Calculated properties

compound & case & theory & remark & segregation energy from its most stable site in bulk Al (negative if bound) (most stable site) [eV] \\
\hline
Ti at the Σ5 (001) twist grain boundary in fcc Al & 1.25 solute atoms per nm² & r²SCAN & this method missed its lab check & -0.26 \\